Computed values

AlN in Fm3̄m by HSE06+BSE → refractive index at 589 nm including excitonic effects 2.208 [expt.: AlN (wurtzite, P63mc): refractive index = 2.2 (300 K)]
Ga2AlN3 in I-4m2, at 10 GPa by G0W0+BSE → refractive index at 589 nm including excitonic effects 2.231
AlGaN₂ in R3m, P = 6 GPa by G0W0+BSE → refractive index at 589 nm including excitonic effects 2.249
HfPbGe2O8 in Cmmm, on the lattice of HfSnGe2O8 by HSE06+BSE → refractive index at 589 nm including excitonic effects 2.192